Calculated properties

optB88-vdW run on ZnCd₄Te₅ (Imm2, #44), -4.5% biaxial strain in the (001) plane finished: m_e* = 0.05 m_0
PBE run on Hg₂SSe (P3m1, #156), -2.4% biaxial strain in the (0001) plane finished: relative change in the (0001) interplanar spacing = 2.016 %